Calculated properties

compound, system, functional, remark, Hf 4f7/2 chemical shift referenced to the substrate's own Hf 4f7/2 line [eV]
amorphous HfO2 with 6.7 F atoms/nm², "surface Hf atom (bonded to 3 O and 3 F, and to O of the adsorbate; 2.7 Å below the adsorbate-free surface's top heavy atom) beside intact adsorbed H2O, surface coverage 0.84 nm⁻²", PBEsol ΔSCF on r2SCAN+rVV10 geometries, "its lab check passed, but had no case like this; one small patch, and a learned potential made the glass; the surface is metastable, as it has a lower form; a bond of the surface opens; less sure for a transition metal in a compound", 0.67